DFT results

Formula  Space group  System  Theory  DOS within ~0.4 eV of E_F [states/eV per atom]
Y5Ag2In  I4/mcm  neutral O interstitial, 32-atom cell  BEEF-vdW  1.200